{"formula": "CuTiGe", "sg": "I4/mmm", "case": "Bi_{Ge} center, 1 in every 18 substituted", "xc": "GGA-PBEsol", "N(E) within ~0.4 eV of EF [states/eV per atom]": 0.423}
{"formula": "BaNbP₂O₈", "sg": "C2/m", "case": "Cl_{O} center (site 2 of 3), 1 in every 24 substituted", "xc": "GGA-PBEsol", "remark": "doubtful: the average over energy may be far from the value at the Fermi level itself, and can even change the other way", "N(E) within ~0.4 eV of EF [states/eV per atom]": 0.511}
{"formula": "RbPd₂F₅", "sg": "Imma", "case": "neutral V_{F} center (site 2 of 2), 32-site supercell", "xc": "HSE06 hybrid DFT", "N(E) within ~0.4 eV of EF [states/eV per atom]": 0.146}
{"formula": "TaIrSi", "sg": "Pnma", "case": "neutral V_{Ta} center, 24-site supercell", "xc": "r2SCAN+D3(BJ)-ATM", "N(E) within ~0.4 eV of EF [states/eV per atom]": 0.425}
{"formula": "ZrCuAl₂", "sg": "P4/mmm", "case": "neutral Zr_{Cu} center, 32-site supercell", "xc": "SG4", "N(E) within ~0.4 eV of EF [states/eV per atom]": 0.389}
{"formula": "MgIr4Zn2Ga", "sg": "P4/mmm", "case": "Si substituting for Ga, 1 in 4", "xc": "GGA-PBEsol", "N(E) within ~0.4 eV of EF [states/eV per atom]": 0.520}
{"formula": "Zr₂Ga", "sg": "P6₃/mmc", "case": "neutral V_{Ga} center, 36-site supercell", "xc": "r2SCAN+SOC", "N(E) within ~0.4 eV of EF [states/eV per atom]": 0.934}
{"formula": "Ti₄GeC₂Bi", "sg": "P6̄m2", "xc": "HSE06 hybrid DFT", "N(E) within ~0.4 eV of EF [states/eV per atom]": 0.475}
{"formula": "ScTiIrCo", "sg": "F4̄3m", "case": "neutral Sc_{Ir} center, 32-site supercell", "xc": "GAM", "N(E) within ~0.4 eV of EF [states/eV per atom]": 0.713, "spin polarization around the Fermi energy [%]": 23.23, "total magnetic moment per cell [Bohr magnetons]": 6.895, "maximum local spin moment [Bohr magnetons]": 1.291}
{"formula": "Hf₅TiN₆", "sg": "P6̄m2", "case": "Zr_{Ti} center, 1 in every 4 substituted", "xc": "GGA-PBEsol", "N(E) within ~0.4 eV of EF [states/eV per atom]": 0.247}
{"formula": "YMn₂Al₅", "sg": "I4/mmm", "case": "neutral V_{Al} center (13-fold site), 32-site supercell", "xc": "HSE06 hybrid DFT", "N(E) within ~0.4 eV of EF [states/eV per atom]": 0.346, "spin polarization around the Fermi energy [%]": -30.45, "total magnetic moment per cell [Bohr magnetons]": 28.33, "maximum local spin moment [Bohr magnetons]": 3.943}
{"formula": "V2Cl3Br3", "sg": "P-62m", "case": "Mg substituting for V, 1 in 6", "xc": "BEEF-vdW", "N(E) within ~0.4 eV of EF [states/eV per atom]": 0.565, "spin polarization around the Fermi energy [%]": 98.47, "total magnetic moment per cell [Bohr magnetons]": 9, "maximum local spin moment [Bohr magnetons]": 1.884}
{"formula": "NiAs-type TiS", "case": "Br_{S} center, 1 in every 18 substituted", "xc": "r2SCAN meta-GGA", "N(E) within ~0.4 eV of EF [states/eV per atom]": 0.633}
{"formula": "CrMnSe4", "case": "sheet", "xc": "DFT-LDA", "N(E) within ~0.4 eV of EF [states/eV per atom]": 0.566, "spin polarization around the Fermi energy [%]": 43.42, "maximum local spin moment [Bohr magnetons]": 2.802}
{"formula": "MgPdGa", "sg": "P-6m2", "case": "neutral Pd vacancy, 36-atom cell", "xc": "rev-vdW-DF2", "N(E) within ~0.4 eV of EF [states/eV per atom]": 0.326}
{"formula": "LaZr₂Ir₂", "sg": "I4/mmm", "case": "neutral Irᵢ center, 25-site supercell", "xc": "r2SCAN meta-GGA", "N(E) within ~0.4 eV of EF [states/eV per atom]": 0.674}
{"formula": "Mg₂B", "sg": "P3̄m1", "xc": "v2-sregTM", "N(E) within ~0.4 eV of EF [states/eV per atom]": 0.302}
{"formula": "Ti₄RuAlN₂", "sg": "P6̄m2", "xc": "r2SCAN meta-GGA", "N(E) within ~0.4 eV of EF [states/eV per atom]": 0.522}
{"formula": "HfZr5N5", "sg": "P-1", "case": "Nb substituting for Zr (site 3 of 3), 1 in 15", "xc": "GGA-PBEsol", "N(E) within ~0.4 eV of EF [states/eV per atom]": 0.381}
{"formula": "Ti₃Al", "sg": "I4/mmm", "case": "Pb_{Al} center, 1 in every 9 substituted", "xc": "HSE03", "N(E) within ~0.4 eV of EF [states/eV per atom]": 0.761}
{"formula": "La₅B₂N₄O₂", "sg": "P1̄", "case": "Cl_{O} center, 1 in every 4 substituted", "xc": "vdW-DF-C09", "N(E) within ~0.4 eV of EF [states/eV per atom]": 0.267}
{"formula": "ZrMoS₂Te₂", "sg": "Cm", "case": "Ta_{Zr} center, Ta doping level: 16.7%", "xc": "DFT-LDA", "N(E) within ~0.4 eV of EF [states/eV per atom]": 0.641}
{"formula": "Ta2Nb9", "sg": "C2/m", "xc": "DFT-LDA", "N(E) within ~0.4 eV of EF [states/eV per atom]": 1.355}
{"formula": "HfZr₂Fe₇Co₂", "sg": "C2", "xc": "GGA-PBEsol", "N(E) within ~0.4 eV of EF [states/eV per atom]": 1.184, "spin polarization around the Fermi energy [%]": -16.54, "maximum local spin moment [Bohr magnetons]": 1.756, "E_mix (ref. HfZr₂Co₉ and HfZr₂Fe₉, both R3̄m) [meV/atom]": 1.376}